{"formula": "initially bare Si(100), with buckled dimers (p(2×2)), after adding 10.2 Cl per nm²", "case": "one impact of a neutral 50 eV Ar atom, incident along the normal, aimed at a point 0.1 Å from the middle of the widest gap between the top atoms, on a line that passes 0.29 Å from Cl 1.1 Å below the top and 0.60 Å from Si 3.0 Å below the top, slab at 0 K, depths below the host's highest atom, negative above it", "xc": "r2SCAN molecular dynamics", "remark": "the slab is thin for this impact; one trajectory, not a mean", "depth of the projectile (at 0.8 fs) [Å]": -2.55, "depth of the projectile (at 5 fs) [Å]": -1.90, "depth of the projectile (at 9.2 fs) [Å]": -1.25, "depth of the projectile (at 13.5 fs) [Å]": -0.61, "depth of the projectile (at 18.8 fs) [Å]": 0.01, "depth of the projectile (at 20.1 fs) [Å]": 0.10}